Formula; System; Method; Remark; Result
a-Al₂O₃ surface covered with fluorine at 7.2 atoms/nm²; "reaction [C6H7N]* + MoO2Cl2 → [C6H7N]·MoO2Cl2 at a full inhibitor layer of aniline (bound by aniline → aniline*; 0.9 per nm²), 10 Pa gas pressure, 1.11 nm² cell"; transition-state theory on HSE06-D3(BJ)//r²SCAN+rVV10; "not checked against measurements; one patch of a glass that a learned potential made; the slab has a lower form; with estimated vibrations"; "log10 of the net rate per site in s⁻¹ at 250 °C, for this reaction in the absence of competing ones -9.6; log10 of the net rate per site in s⁻¹ at 400 °C, for this reaction in the absence of competing ones -6.3; log10 of the net rate per site in s⁻¹ at 550 °C, for this reaction in the absence of competing ones -4.3"
clean TiN(100); "reaction Mo(PhEt)2 → C16H19Mo* + H* (by C-H scission, on the surface's metal atoms; Mo(PhEt)2 = bis(ethylbenzene)molybdenum) at a full inhibitor layer of butanal (bound by butanal → C4H7O* + ½ H2; 5.6 per nm²), less one molecule per cell,, 10 Pa gas pressure, 1.78 nm² cell"; transition-state theory on optB88-vdW//r²SCAN+rVV10; "not checked against measurements; from a constrained structure, not a true saddle; the final products' energy is unknown; with estimated vibrations"; "log10 of the net rate per site in s⁻¹ at 150 °C, for this reaction in the absence of competing ones -17.1; log10 of the net rate per site in s⁻¹ at 250 °C, for this reaction in the absence of competing ones -14.2; log10 of the net rate per site in s⁻¹ at 350 °C, for this reaction in the absence of competing ones -12.2"